First-principles data

[hybrid DFT (HSE06)] rhombohedral LaPdCuZn (space group #160), -3.6% biaxial strain in the (11-20) plane, other dimensions held (remark: without LO-TO splitting): ω_max(Γ) = 215 cm^-1
[DFT (PBEsol)] tetragonal Al5P2Sb3 (space group #119): polycrystalline transverse sound velocity = 3.034 km s⁻¹, ΘD (elastic) = 342.3 K
[DFT (PBEsol)] monoclinic BaNbP2O8 (space group #12), +2.25% uniaxial strain along [100], other dimensions held (remark: without LO-TO splitting): ω_max(Γ) = 1153 cm^-1
[DFT (r2SCAN)] rhombohedral InAlTe2 (space group #166): formation energy from the elements = -0.4 eV per atom
[MACE-MPA-0 (machine-learned potential)] cubic Co3AgC (space group #221) (remark: without LO-TO splitting): ω_max(Γ) = 495 cm^-1
[PET-OMat-S (machine-learned potential)] trigonal CoPdAu2In (space group #156) (remark: not the ground state): formation energy from the elements = 0.0 eV per atom
[DFT (r2SCAN)] orthorhombic Hf3Ti2In (space group #65), at 6 GPa: wavenumber of the lowest-lying optical phonon at the Brillouin zone centre (negative if imaginary) = 105.0 cm^-1
[RPA@r2SCAN] Ta2W5 (space group R-3m): formation energy from the elements = -0.1 eV per atom
[hybrid DFT (HSE06)] tetragonal InAl4N2As3 (space group #119): atomic volume = 18 Å3/atom
[DFT (PBEsol)] chalcopyrite silver indium sulfide: calculated Eg = 0.3 eV; vs measured: band gap = 1.9 eV (chalcopyrite, direct, at unspecified low temperature, electroreflectance)
[hybrid DFT (HSE06)] tetragonal Li2BaTiO4 (space group #121): calculated Eg = 6.1 eV
[DFT (r2SCAN)] tetragonal Cd4SnS5 (space group #139): atomic volume = 21 Å3/atom
[r2SCAN+SOC] Ti5NbAl2C4 (space group P3m1): formation energy from the elements = -0.9 eV per atom
[DFT (r2SCAN)] trigonal CdZn3S2Se2 (space group #156): formation energy from the elements = -0.9 eV per atom
[DFT (PBEsol)] rhombohedral CaLa2Cu (space group #166): formation energy from the elements = 0.1 eV per atom
[SOGGA] tetragonal CdSiN2 (space group #122), +2.4% biaxial strain in the (001) plane, other dimensions held (remark: without LO-TO splitting): ω_max(Γ) = 856 cm^-1